WMoIrCo (space group Pmmm) was studied in DFT (r2SCAN), where its energy of formation equals -0.06 eV per atom.
Within DFT (r2SCAN), Sb3GaN2As2 (space group Amm2) is found to have an energy of formation of 0.38 eV per atom.
Within SevenNet-0 (machine-learned potential), Mg2NiCu3 (space group R-3m) is found to have an energy of formation of -0.18 eV per atom.
FrRbK2OI2 (space group I4mm) was studied in DFT-PBEsol, where its energy of formation equals -1.42 eV per atom.
Within PET-OMat-S (machine-learned potential), Sn3Si4C3 (space group R3m) is found to have an energy of formation of 0.57 eV per atom.
BaCa2S3 (space group Immm) was studied in PET-OMAD-S (machine-learned potential), where its energy of formation equals -2.06 eV per atom.
Within MS-PBEl, Zr2TiN (space group P63/mmc) is found to have an energy of formation of -0.81 eV per atom.
Within SevenNet-l3i5 (machine-learned potential), YScAgIn (space group F-43m) is found to have an energy of formation of -0.39 eV per atom.
Within DFT (r2SCAN), LaNaSeTe (space group R-3m) is found to have an energy of formation of -1.79 eV per atom.
Within DFT (r2SCAN), ordered Cd0.25Hg0.75Te (space group Pmm2) is found to have an energy of formation of -0.29 eV per atom.
Within mBEEF, BaLaNi2As2 (space group P-3m1) (remark: doubtful: it includes the strain energy of another functional's geometry) is found to have an energy of formation of -0.99 eV per atom.
BeAl2SiP4 (space group I-42m) was studied in DFT (r2SCAN), where its energy of formation equals -0.57 eV per atom.
ZnInAlS4 (space group I-4) was studied in hybrid DFT (HSE06), where its energy of formation equals -0.98 eV per atom.
Within hybrid DFT (HSE06), Hf2Sn (space group Cmmm) is found to have an energy of formation of -0.32 eV per atom.
Sr2AuZn (space group R3m) was studied in DFT (LDA), where its energy of formation equals -0.46 eV per atom.
BNbO4 (space group F-43m) was studied in DFT (r2SCAN), where its energy of formation equals -2.69 eV per atom.